Simulation summary

As measured, Na (Im-3m) has a mean surface energy of 0.28 J/m². Within r²SCAN, a (110)-oriented surface of Na (space group P42/mnm) is found to have a surface energy per unit area of 0.24 J/m2.
The (211) surface of AgPSe (space group Pnma) was studied in r²SCAN, where its surface energy per unit area equals 0.32 J/m2.